First-principles data

We ran PET-MAD (a learned potential) on Si hopping along Ge(for Si³⁺)-O-Si⁴⁺ at a Si(110)/SiO2 interface, model D (across 3: Si-O-Si 125°) at -3.0% strain and found that its hop reaction energy (EFS − EIS) is 1.39 eV and its migration barrier is 1.42 eV. When Ge hopping along Si¹⁺-Si¹⁺-O at a Si(110)/SiO2 interface, model D (entry 20: Si-Si 2.33 Å, Si-O-Si 130°) at +3.0% strain is calculated with PET-MAD (a learned potential), the hop reaction energy (EFS − EIS) is 0.167 eV and the migration barrier is 0.167 eV. We ran PET-MAD (a learned potential) on the Si³⁺–Si³⁺–O jump of Pd (entry 1, 2.26 Å Si–Si bond, 123° Si–O–Si angle) at the +1.4%-strained SiO2/Si(001) interface (model B) and found that its hop reaction energy (EFS − EIS) is 1.87 eV and its migration barrier is 1.94 eV. We ran PET-MAD (a learned potential) on Si(110)/SiO2 interface model A at -1.2% strain with N migrating along CH2-Si(IV)-CH2 around site 19 (CH2 substituted for both O atoms, Si-O-Si angles 139° and 147°) and found that its hop reaction energy (EFS − EIS) is 2.12 eV and its migration barrier is 4.17 eV. We ran PET-MAD (a learned potential) on Si hopping along Si⁰-Si²⁺-CH2(for O) at a Si(001)/SiO2 interface, model B (entry 46: Si-Si 2.34 Å, Si-O-Si 150°) at +1.4% strain and found that its hop reaction energy (EFS − EIS) is -0.0581 eV and its migration barrier is 0.505 eV. We ran PET-MAD (a learned potential) on As migration along the O–Sn–O path (Sn substituting for Si⁴⁺) at the Si(001)/SiO2 interface (model A, around site 32, Si–O–Si angles of 167° and 165°) and found that its hop reaction energy (EFS − EIS) is -0.0728 eV and its migration barrier is 0.245 eV. When O hop at Si(001)/SiO2 (interface model B, path O–Si⁴⁺–O around site 15, θ(Si–O–Si) = 143° and 135°, strain ε = -1.5%, charge q = +1) is calculated with PET-MAD (a learned potential), the hop reaction energy (EFS − EIS) is 0.524 eV and the migration barrier is 0.524 eV. We ran PET-MAD (a learned potential) on Li hopping along Si⁰-Si²⁺-O at a Si(001)/SiO2 interface, model A (entry 10: Si-Si 2.37 Å, Si-O-Si 138°) at +4.0% strain and found that its hop reaction energy (EFS − EIS) is -0.753 eV and its migration barrier is 0.141 eV.